Simulation summary

| Crystal | Space group | System | Functional | Remark | Result |
|---|---|---|---|---|---|
| Ir(111)-(2×2)-O (θ = 1/4, fcc sites) | - | N atom (bonded to 2 C and Si) of intact adsorbed SiH3(NEt2), coverage 0.98 per nm² | PBEsol ΔSCF on r²SCAN+rVV10 geometries | its lab check passed, but had no case like this; at best metastable, as a reacted form is lower | N 1s core-level binding energy relative to EF (calibrated against one experimental peak) 398.32 eV |
| melt-quenched amorphous InGaZnO₄ (quench rate 270 K/ps) | - | O atom (neighbours Ga at 1.83 Å (which has 4 O), Ga at 1.93 Å (5 O), Ga at 2.08 Å (5 O)), defect-free, quenched sample 5, 1 eV broadening, energy scale calibrated to ZnO's measured peak | r²SCAN with a full core hole | such values missed their lab check; a learned potential made the glass | O K-edge absorption threshold (taken at a cross-section of 0.25 Mb) 532.25 eV; center of gravity of the O K-edge absorption from 528 to 548 eV 538.78 eV; energy of the 1st of 3 peaks in the oxygen K-edge X-ray absorption spectrum 534.1 eV; position of the 2nd of 3 oxygen K-edge absorption peaks 536.1 eV; hν at O K-edge XAS peak 3 of 3 539.7 eV |
| GaAl₇N₈ | No. 8 | substitutional silver impurity at the aluminum site (Ag_Al), an ordered alloy, on the 2a site with 4 N neighbours at a mean 1.90 Å | hybrid DFT (HSE06) | less sure for a partly filled d or f shell; the host's gap may be too narrow | (+1/0) CTL above the VBM 0.88 eV; (+1/0) CTL below the CBM 4.35 eV; (0/-1) CTL above the VBM 1.62 eV; (0/-1) CTL below the CBM 3.61 eV; (-1/-2) CTL above the VBM 2.41 eV; (-1/-2) CTL below the CBM 2.82 eV |
| 3C-SiC | - | carbon-carbon pair (C_Si–C_Si), 3C polytype, charge +2, Cs symmetry, local vibrational mode: the 4th highest of 6, mostly of atoms other than the defect's C and C, in a phonon gap | DFT (r2SCAN) | its lab check passed, but had no case like this; the structure may be metastable in r2SCAN | harmonic vibrational frequency 717 cm⁻¹ |
| ZnO | - | substitutional molybdenum impurity at the zinc site (Mo_Zn), charge +2, spin 1, about C3v symmetry, nucleus: Zn with 4 O at 1.92 to 2.13 Å, 3.05 Å from the atom with the most spin, mean of 3 alike | r²SCAN on HSE06 geometries | the isotropic part lacks core polarization | isotropic part of the zinc-67 hyperfine coupling 12.4 MHz; ⁶⁷Zn anisotropic hyperfine constant b (A∥ = a + 2b) 0.23 MHz |
| GaN | - | silicon-iron pair (Si_Ga–Fe_Ga), charge +1, spin 5/2, about C1 symmetry, nucleus: Si with 4 N at 1.77 to 1.79 Å, part of the defect, 3.18 Å from the atom with the most spin | hybrid DFT (HSE06) | the isotropic part lacks core polarization | ²⁹Si principal hyperfine coupling constant (smallest in magnitude) -1.34 MHz; intermediate-magnitude principal value of the ²⁹Si hyperfine tensor -1.66 MHz; silicon-29 hyperfine interaction along the principal axis of strongest coupling -2.91 MHz |
| an O dangling bond (backed by one Si) near the interface of SiO2 on Si0.5Ge0.5(001) strained to Si | - | 5.3 Å into the amorphous SiO2 from interface 1, total charge 0, reaction: O-H + H′2 → O-H′ + HH′ | r²SCAN + harmonic transition-state theory | one path at one site in one model; the products have a lower arrangement; only H's modes are counted; no tunnelling; the same calculation in HSE06 missed its lab check | reverse-rate isotope ratio, H over D, at T = 125 °C 3.0; reverse-rate isotope ratio, H over D, at T = 400 °C 2.5 |
| the gas-phase ion-pair formation e⁻ + Mo(NtBu)(NMe2)2 → Mo(NtBu)(NMe2)⁻ + NMe2⁺ (rearranged) + e⁻ | - | - | ωB97M-V//ωB97X-D3(BJ) | not checked against measurements; a ground state's spin is unsure | reaction threshold energy from thermochemistry at 0 K 8.00 eV |
| amorphous SiO2 with 4.1 OH per nm² | - | band of the Si-O stretch of O bonded to Hf and Si (mixed with the symmetric Hf-O stretch of O bonded to Hf and Si; motion of the slab's own bonds; the higher in wavenumber of 2 such; one mode per cell) at the reacting site before the step (O)2HfCl2* + H2O → (O)2HfCl(OH)* + HCl (earlier: HfCl4 binds at O-H and loses Cl as HCl, then the grafted group loses Cl as HCl to another O-H), 1.5 nm² cell | HSE06-D3(BJ) | such values missed their lab check in r2SCAN+rVV10; one small patch, and a learned potential made the glass | harmonic frequency 1130 cm⁻¹ |
| interfacial N dangling bond backed by three Ga, with F added, in Al₂O₃/GaN(0001) | - | 1.2 Å into the GaN from interface 2, the N face, (000-1), of GaN against Al2O3 | hybrid DFT (HSE06) | one site in one model; a lower structure may be missing; the passivant doesn't stay bonded at the defect; the defect moves or rebonds away from this site; its depth differs with its charge; this method missed its lab check | ε(0/-1) − E_VBM, GaN 0.91 eV; ε(-1/-2) − E_VBM, GaN 1.68 eV |
| amorphous In-Ga oxide (In:Ga = 1:1) | - | O atom (of a hydroxyl; neighbours Ga at 1.90 Å (which has 5 O), In at 2.08 Å (5 O); H at 0.966 Å; 0.97 Å from the defect) at interstitial H (charge +1; as a hydroxyl; nearest metals In at 2.5 Å, Ga at 2.5 Å, Ga at 2.7 Å, Ga at 3.1 Å and Ga at 3.1 Å) | r²SCAN with half a core hole | such values missed their lab check; a learned potential made the glass; includes a lasting rearrangement of the glass | shift in the O K-edge absorption threshold with respect to the same atom without the defect 2.32 eV; E_centroid(with defect) − E_centroid(without defect) for the same atom's O K-edge absorption 1.30 eV |
| C | No. 227 | oxygen-beryllium pair (O_C–Be_C), in its lowest form at each charge | DFT (r2SCAN) | - | relaxation volume in charge state 0 4.3 Å3; slope of the defect formation energy versus biaxial strain in the (001) plane (tensile positive) for charge state 0 -215 meV/%; rate of change of the formation energy with uniaxial-stress tensile strain along [110], q = 0, lowest value over orientations -131 meV/%; highest slope of formation energy vs. tensile strain among defect orientations, uniaxial stress along [110], charge 0 -81 meV/% |
| bilayer of WSiGeN4 (N-Ge-N-W-N-Si-N from the bottom) on WSi2N4 in AbBcBbA CaAbAaC stacking | - | sites lettered from the bottom, anions in capitals, strained to a common lattice | optB86b-vdW | not checked against measurements | stacking energy relative to AbBcBbA BcCaCcB 4.89 meV per unit cell; perpendicular distance between facing atomic planes of neighbouring layers 2.951 Å; change in electrostatic potential from the bottom vacuum to the top vacuum 448.3 mV; interlayer shear mode frequency in the rigid-layer approximation 13.9 cm⁻¹; layer-breathing mode (LBM) frequency for rigid layers 26.5 cm⁻¹ |
| amorphous Ga-Zn oxide (Ga:Zn = 1:1) | - | O atom (bonded to 2 Ga and 1 Zn; 3.03 Å from the defect) at interstitial H (charge -1; as H on metal; nearest metals Zn at 1.6 Å, Zn at 1.6 Å, Ga at 2.7 Å, Ga at 3.0 Å and Ga at 3.4 Å) | LAK on r²SCAN geometries | such values missed their lab check; a learned potential made the glass; usually not the lowest form at this charge; includes a lasting rearrangement of the glass | NQCC C_Q for ¹⁷O 4.80 MHz |
| α-quartz GeO₂ | No. 152 | substitutional copper impurity at the germanium site (Cu_Ge) | hybrid DFT (HSE06) | a further charge may be stable; this method missed its lab check | minimum stable charge q_min -2 e |
| reaction Ru(C2H5)Cp(CO)* → Ru(C2H5)(Cp)* + CO* on Ru(10-15) | - | - | harmonic transition-state theory on RPBE//rev-vdW-DF2 | an adsorbate's ring lies on the surface, and has nearly left its metal | log10 of the forward rate constant in s⁻¹ at 200 °C 12.0; log10 of the forward rate constant in s⁻¹ at 300 °C 12.0; log10 of the forward rate constant in s⁻¹ at 400 °C 12.1; common logarithm of the rate constant of the back reaction in s⁻¹ per site, at 300 °C and unit coverages 13.1 |